DFT results

| Compound | Symmetry | Case | Theory | Nearest-neighbour Pb–N distance, charge state +1 [angstrom] | Pb dopant offset from the lattice site at q = +1 [angstrom] | Nearest-neighbour Pb–N distance, charge state 0 [angstrom] | Pb dopant offset from the lattice site at q = 0 [angstrom] | Nearest-neighbour Pb–N distance, charge state -1 [angstrom] | Pb dopant offset from the lattice site at q = -1 [angstrom] |
|---|---|---|---|---|---|---|---|---|---|
| ordered In0.125Al0.875N | Cm, No. 8 | point defect Pb_In, ordered alloy | DFT-HSE06 | 2.09 | 0.01 | 2.18 | 0.07 | 2.22 | 0.14 |